## ScBiGa4Al2N8 (Pm)
HSE06 results
strong optical absorption onset E_onset at 10 μm⁻¹: 2.582 eV
power reflection coefficient at 589 nm: 19.92 %
589 nm refractive index: 2.612
extinction coefficient at 589 nm: 0.001
193 nm refractive index: 3.087
extinction coefficient at 193 nm: 1.264

## Tl2CdTiO4 (I-4)
BEEF-vdW results
strong optical absorption onset E_onset at 10 μm⁻¹: 2.694 eV
power reflection coefficient at 589 nm: 19.39 %
589 nm refractive index: 2.573
extinction coefficient at 589 nm: 0.001
193 nm refractive index: 1.873
extinction coefficient at 193 nm: 1.587

## HfTeSCl2 (Cm)
rev-vdW-DF2 results
strong optical absorption onset E_onset at 10 μm⁻¹: 1.629 eV
power reflection coefficient at 589 nm: 26.79 %
589 nm refractive index: 2.971
extinction coefficient at 589 nm: 0.682
193 nm refractive index: 2.075
extinction coefficient at 193 nm: 1.322

## B2AsP (P-4m2)
r²SCANh results
strong optical absorption onset E_onset at 10 μm⁻¹: 4.098 eV
power reflection coefficient at 589 nm: 25.82 %
589 nm refractive index: 3.066
extinction coefficient at 589 nm: 0.007
193 nm refractive index: 5.171
extinction coefficient at 193 nm: 2.914